Computed values

| Crystal | Space group | Case | Theory | Remark | Result | measured |
|---|---|---|---|---|---|---|
| boron nitride (BN) | - | (110)-oriented film, ≈8-Å-thick layer | HSE06 | - | electron affinity (EA) 3.65 eV | - |
| Hf2SSe2Te | P3m1, trigonal | neutral Se(Te), relative to the pure elements, supercell of 24 atoms | MACE-MPA-0 (machine-learned potential) | doubtful: it includes the strain energy of another functional's geometry | ΔE_f -0.85 eV | - |
| GaAlN2 | P3m1, trigonal | Pb(Ga) (site 1 of 2), 12.5% Pb doping | PBEsol | - | cell parameter a 3.179 Å; lattice constant c 10.35 Å; average of the 4 shortest interatomic distances from the doping site 2.212 Å; relative change in volume per atom 3.687 % | - |
| CuPt-ordered Ga2AsSb | R3m | (11-20) surface, 6.4 Å film | r2SCAN | - | electron affinity (EA) 4.64 eV | - |
| Al8As7P | P3m1, trigonal | - | GFN1-xTB (tight binding) | - | atomic volume 21.6 Å^3/atom | - |
| In3Al2GaS3Se3 | Cm, monoclinic | - | PBE+D3(BJ) | - | formation enthalpy -0.61 eV atom⁻¹ | - |
| Al3Sb2P (100) | I-4m2, tetragonal | slab thickness = 10.6 Å | PET-OMAD-S (machine-learned potential) | - | surface formation energy 0.66 J/m² | - |
| Sc3In2N5 (100) | C2/m, monoclinic | slab thickness = 4.6 Å | SevenNet-l3i5 (machine-learned potential) | - | surface formation energy 1.83 J/m² | - |
| α-tin(II) oxide | - | neutral V(Sn), Sn-rich case, periodic cell with 32 atoms | PBE+D3(BJ) | - | ΔE_f 2.16 eV | - |
| SnSiO4 (010) | Cmmm, orthorhombic | slab thickness = 12.9 Å | PBEsol | - | surface formation energy 1.24 J/m² | - |
| vanadium(IV) oxide(B) | - | (100)-oriented surface, slab thickness = 11.5 Å | PBEsol | - | work function Φ 4.60 eV | VO2 (P21/c): work function = 4.81 eV |
| cadmium metaarsenate (CdAs2O6) | P-31m, trigonal | (11-20)-oriented surface, slab thickness = 9.8 Å | PBEsol | - | surface formation energy 1.15 J/m² | - |
| Mg3SiGe2N6 | P31m, trigonal | - | RPBE | - | mixing enthalpy with respect to P3m1 MgGeN2 and P3m1 MgSiN2 -5.802 meV per atom | - |
| fcc Ca | Fm-3m | (110) surface, 13.5 Å film | WC | doubtful: it includes the strain energy of another functional's geometry | surface formation energy 0.59 J/m² | - |
| LaCo2Ge2 | I4/mmm, tetragonal | - | r2SCAN | - | DOS within ~0.2 eV of E_F 0.704 states/eV per atom | - |
| MgZn2S3 | R3m | (11-20) surface, 5.8 Å film | HSEsol | - | computed energy gap 4.02 eV | - |
| Y2Ni2Ge | - | (100)-oriented film, thickness: approx. 8 Å, indexing: ordered cell, substitution: Co for outermost Ni | PBEsol | - | avg. NN distance r_NN 2.515 Å; distance between the outermost atomic planes 6.239 Å; substituent–host nearest-neighbor distance in the film 2.350 Å | - |
| WTeO6 (10-10) | R-3, rhombohedral | slab thickness = 4.4 Å | PBEsol | - | surface formation energy 0.64 J/m² | - |
| V2CSi (11-20) | R-3m, rhombohedral | slab thickness = 8.6 Å | PBEsol | - | work function Φ 4.10 eV | - |
| lutetium monosulfide (LuS) | - | (001)-oriented film, ≈11-Å-thick layer | r2SCAN | - | computed energy gap 0.00 eV | - |
| TaTiO4 | Cmmm | (010) surface, 6.8 Å film | MACE-MPA-0 (machine-learned potential) | - | surface formation energy 0.43 J/m² | - |
| TiPtSi2 (010) | Pmc2_1, orthorhombic | slab thickness = 13.3 Å | PBE | - | DOS within ~0.2 eV of E_F 0.512 states/eV per atom | - |
| SnGeSeTe | P4mm | (110) surface, 8.9 Å film | PET-OMat-S (machine-learned potential) | - | surface formation energy 0.17 J/m² | - |
| Ta2W3CN4 | P-6m2, hexagonal | O(C), 1 out of 4 | PBEsol | - | energy of substitution -2.68 eV | - |
| AgAl6 (11-20) | R-3, rhombohedral | slab thickness = 11.3 Å | revPBE | - | DOS within ~0.2 eV of E_F 0.400 states/eV per atom | - |
| NbMo2S3Se3 | P3m1, trigonal | neutral V(S) (site 1 of 3), relative to the pure elements, supercell of 36 atoms | PBE+D3(BJ) | - | ΔE_f 3.15 eV | - |
| CuBiSCl2 (100) | Cmcm, orthorhombic | slab thickness = 8.0 Å | PET-MAD-S 1.6 (machine-learned potential) | - | surface formation energy 0.29 J/m² | - |
| HfSnWGeO8 | Imm2, orthorhombic | - | PBE | - | DOS within ~0.4 eV of E_F 0.257 states/eV per atom | - |
| Mg2Zn2S3Se (11-20) | P3m1, trigonal | slab thickness = 7.9 Å | r2SCAN | - | valence band maximum below the vacuum level 6.23 eV | - |
| Al5P3As2 | R3m, rhombohedral | - | PBEsol | - | formation enthalpy -0.51 eV atom⁻¹ | - |
| MgZnF4 (100) | Cmmm, orthorhombic | slab thickness = 6.7 Å | PBE | - | avg. NN distance r_NN 1.977 Å; slab thickness between the outermost nuclei 6.179 Å; shortest nearest-neighbor distance 1.908 Å | - |
| PbGeCSi | R3m, rhombohedral | - | PET-OMat-S (machine-learned potential) | - | VRH shear modulus G 37.68 GPa; VRH Young's modulus 95.99 GPa; C11 140.7 GPa; C12 46.75 GPa; C13 28.43 GPa; C33 148.3 GPa | - |